LaBi2Cu3O3Se3 (Pmmn) by HSE06 → theoretical VBM–CBM gap 1.8 eV
TaNb7O20 (Immm) by HSE06 → theoretical VBM–CBM gap 2.7 eV
MgO (I4/mcm) by r2SCAN0 → theoretical VBM–CBM gap 5.8 eV; vs experimental value: MgO (magnesia, Fm-3m): band gap 7.8 eV
CaInS2Cl (P3m1) by HSE06 → theoretical VBM–CBM gap 2.3 eV